First-principles data

glassy InGaZnO4, reaction Ga-O + CH3OH → Ga-OCH3 + H-O of one molecule with one Ga-O bond, representative Ga–O bond of 1.86 Å, attacked Ga 5-coordinated by O, leaving O bonded to 2 Ga, 1 In and 1 Zn at 91°, 100° and 158° to the bond by PBE0-D3(BJ) on r2SCAN+rVV10 geometries (remark: a learned potential made the glass) => calculated band gap at Γ of the host cell before the molecule is added 3.42 eV, calculated supercell band gap at Γ with the unreacted molecule nearby 3.13 eV
amorphous Hf2Si2O5N2, reaction Hf-O + HBr → Hf-Br + H-O of one molecule with one Hf-O bond, at one 2.01 Å bond picked for a low transition state, with the attacked Hf bonded to 5 O and 1 N, and the leaving O to 1 Si and 2 Hf at angles of 94° and 162° to the bond by PBE0-D3(BJ) on r2SCAN+rVV10 geometries (remark: a learned potential made the glass) => calculated band gap at Γ of the host cell before the molecule is added 5.32 eV